Pd2Ga2Al (P-3m1), (0001) face / r2SCAN / specific surface energy: 1.3 J m⁻²
ordered Ba0.5Sr0.5VO3 (P63/mmc) / r2SCAN, from the optical spectrum / Drude plasma energy ħω_p: 1.61 eV
Tl4MgNb2O8 (C2/m) / HSE06 / average volume per atom: 21 Å³ per atom
Zn3Ni13O16 (P4/mmm) / r2SCAN+U / site magnetic moment (max.): 1.66 Bohr magnetons / magnetization: 0.00 T / E(lowest non-FM order) − E(FM): -107 meV per magnetic atom
MgRhBi (Ima2) / r2SCAN+rVV10 / average volume per atom: 20 Å³ per atom
CdBe4Te5 (P-4m2), (1 0 1) face / r2SCAN+rVV10 (remark: may be polar) / specific surface energy: 0.6 J m⁻²
RbAuZn (P-3m1), (11-20) face / LDA / specific surface energy: 0.5 J m⁻²
Hf2Al5Si (P-4m2), (1 1 2) face / r2SCAN / specific surface energy: 1.6 J m⁻²
LiInTe2 (Pmc21), gap: G0W0, wavelength: 589, thickness: 500 / r2SCAN+rVV10 with independent particles and G0W0's gap, where absorption reaches 1 per μm / photon energy at α = 1 × 10⁴ cm⁻¹: 2.38 eV
CaNiSi2O6 (C2/c) / Boltzmann equation in r2SCAN+U (remark: without scattering by spins) / κ_L,max/κ_L,min at room temperature from the r²SCAN+U phonon BTE: 1.76 / r2SCAN+U BTE phonon thermal conductivity κ_ph in the direction of poorest heat conduction at room temperature: 5.97 W m⁻¹ K⁻¹ / average lattice thermal conductivity at room temperature from the Boltzmann transport equation with r2SCAN+U: 7.77 W m⁻¹ K⁻¹
TiTaO4 (C2) / r2SCAN+U / theoretical band gap: 0.4 eV
RbLi2ErCl6 (P312) / r2SCAN+rVV10 (remark: 4f moments left out) / net magnetization: 0.0 Bohr magnetons per atom
CaAl2C2 (P-3m1), wavelength: 405, thickness: 400, diameter: 20, bias: 0.8, gap: HSE06, bands: semilocal, shift: 0.2 / a photodiode's simulation (drift-diffusion from r2SCAN and HSE06, with an input set by hand) (remark: with an input set by hand) / photodiode cut-off frequency: 23.81 GHz / QE at 405 nm: 98 % / product of 3 dB bandwidth and QE: 23.22 GHz / saturation current density J_sat: 7609.9 A/cm²
Ca3Al2Si3S12 (Ia-3d) / r2SCAN / ΔH_f: -1.3 eV atom⁻¹
Ti3ON (R-3), (11-26) face / r2SCAN / electron work function: 3.2 eV
ordered Hg0.25Zn0.75Se (Pmn21) / HSE06 / theoretical E_g (direct): 1.70 eV / theoretical fundamental gap including spin–orbit effects: 1.58 eV